DFT results

[r²SCAN+rVV10] OH-terminated amorphous Al2O3 (7.2 OH nm⁻²), reaction pyrrole → NC4H4* + H* (by N-H scission), 1.11 nm² of surface per supercell (remark: not checked against measurements; one patch of a glass that a learned potential made; the slab has a lower form): reaction energy (from the separated reactants to the adsorbed products) = 0.24 eV